Calculated properties

Within PBEsol, the hcp Ru (11-23)[1-100] symmetrical tilt grain boundary containing Mg (solute concentration per unit boundary area: 1.21 nm⁻²) (remark: the same calculation in r2SCAN missed its lab check) is found to have a strongest-binding-site segregation energy, relative to the most stable site in bulk Ru (negative if bound) of -1.33 eV.